RPBE//r²SCAN+rVV10 predicts that the reaction I* + H* → HI(g) (recombinative desorption) at an adatom and the nearest rest atom (Ge-I and Ge-H) on otherwise clean Ge(111)-(2×2) with adatoms (1.66 nm² cell) (remark: not checked against measurements) has a reaction energy with products at infinite separation of 1.24 eV.
r2SCAN meta-GGA predicts that a Ga vacancy near the interface of amorphous SiO2 on amorphous InGaZnO4 (2.6 Å into the amorphous InGaZnO4 from interface 1) (remark: one site in one model; a metastable level in HSE06; the glass itself may hold the carrier; includes a wider rearrangement of the stack; the same calculation in HSE06 missed its lab check) has a thermodynamic charge-state transition energy (+1/0) measured from the valence band top of amorphous InGaZnO4 of 0.38 eV, a thermodynamic charge-state transition energy (0/-1) measured from the valence band top of amorphous InGaZnO4 of 0.14 eV, a thermodynamic charge-state transition energy (-1/-2) measured from the valence band top of amorphous InGaZnO4 of 0.76 eV and a thermodynamic charge-state transition energy (-2/-3) measured from the valence band top of amorphous InGaZnO4 of 0.67 eV.
HSE06 on r²SCAN geometries predicts that an extra Sn atom in amorphous La2O3 (charge 0, mean over cells' lowest sites) (remark: not checked against measurements; a learned potential made the glass; the glass settled further in some cells; this method may prefer other sites) has an insertion energy relative to an isolated Sn atom of -1.35 eV.
optB88-vdW//rev-vdW-DF2 predicts that the reaction CHCHCHC* + O* → CCHCHC* + OH* on Ir(100) (remark: not checked against measurements) has a ΔE_rxn (species adsorbed separately) of -0.18 eV.
r²SCAN on r²SCAN+rVV10 geometries gives the adsorbed product of the step O-SiMe(OMe)2* + H2O → O-SiMe(OH)(OMe)* + MeOH (earlier: SiMe(OMe)3 binds at O-H and loses OMe as MeOH) on amorphous SiO2 with 4.1 OH groups/nm² (coverage 0.69 per nm²) (remark: one small patch, and a learned potential made the glass; the surface is metastable, as it has a lower form; the product may have lower forms) a vacuum level with the adsorbate relative to that of the adsorbate-free surface of 0.03 eV.
LAK on r²SCAN geometries predicts that an In atom (bonded to 5 O; 3.17 Å from the defect) at interstitial H (charge -1; as a hydroxyl; nearest metals Zn at 2.4 Å, Zn at 2.5 Å, Zn at 2.7 Å, Zn at 2.8 Å and In at 2.8 Å) in amorphous In-Zn mixed oxide with a molar In-to-Zn ratio of 1:5 (remark: such values missed their lab check, which had only other elements; a learned potential made the glass; it may ionize in a larger cell; metals trap two of the electrons, and in HSE06 such forms are almost never as stable as charge +1; includes a lasting rearrangement of the glass) has a ¹¹⁵In NMR quadrupolar coupling parameter C_Q of -215 MHz.
r²SCAN on HSE06 geometries gives the Al_{La}-Zr_{La} complex in hexagonal lanthanum oxide in #164 (charge 0, spin 1/2, about Cs symmetry, nucleus: La with 7 O at 2.39 to 2.74 Å, 3.54 Å from the atom with the most spin, mean of 2 alike) (remark: hardly checked against measurements for such a metal; this charge is never the stable one; the isotropic part lacks core polarization) a ¹³⁹La isotropic hyperfine coupling constant of -1.12 MHz and a b(¹³⁹La) (A∥ = a_iso + 2b) of 4.05 MHz.
PBE0-D3(BJ)/SMD//B3LYP-D4 with no outer waters gives the aqueous reaction [Ta(HPO4)(OH)4(H2O)]⁻ + H3PO4 → [Ta(HPO4)(H2PO4)(OH)3]⁻ + 2 H2O (ligand, in any protonation state: phosphate) (remark: not checked against measurements, and ωB97M-V/SMD's mean absolute error on binding constants is 9.3 log units) a log K at 25 °C of 8.6.
HSE06 ΔSCF on r²SCAN+rVV10 geometries predicts that a surface N atom (bonded to 3 Ga, and to C of the adsorbate; 0.1 Å below the adsorbate-free surface's top heavy atom) beside intact adsorbed W(CO)6 on bare GaN(10-10) (coverage 1.01 per nm²) (remark: its lab check passed, but had no case like this; at best metastable, as a reacted form is lower) has a binding energy Eb of the nitrogen 1s level with respect to the vacuum level of the surface without adsorbates (calibrated to one measured line) of 402.91 eV and an EB(N 1s) − EB(substrate N 1s) of 1.12 eV.
r2SCAN meta-GGA gives an O atom (bonded to 1 In and 3 Zn; 3.63 Å from the defect) at interstitial H (charge -1; as H on metal; nearest metals Zn at 1.6 Å, Zn at 1.7 Å, In at 3.0 Å, Zn at 3.0 Å and In at 3.1 Å) in amorphous In-Zn mixed oxide with a molar In-to-Zn ratio of 1:3 (remark: not checked against measurements; a learned potential made the glass; the structure isn't a minimum in HSE06; usually not the lowest form at this charge; without the cell's charged background, about 0.2 eV higher per unit of positive charge; with the core hole its sign may differ) an O 1s binding energy shift in the initial-state approximation, relative to the O mean in the pristine film of -0.42 eV and an initial-state O 1s core-level binding energy shift relative to the same atom in the defect-free structure of -0.03 eV.
r²SCAN+rVV10 predicts that polar o-HfO2 with 6.25% of the cations replaced by La and 1.56% of the O sites left vacant as compensation ((111) film at +2% biaxial strain, one quasi-random Hf30La2O63 cell, lowest unconstrained path found for polarization reversal in 32 formula units) has a transition-state cell volume normalised by the number of cation sites of 34.30 Å3 and a calculated bandgap energy (at the transition state) of 3.94 eV.
r2SCAN meta-GGA predicts that interstitial Cl in Si2CN4 in Aea2 (remark: the spin is unsure; a lower state may be missing) has an unpaired electron count at charge -3 of 0.0.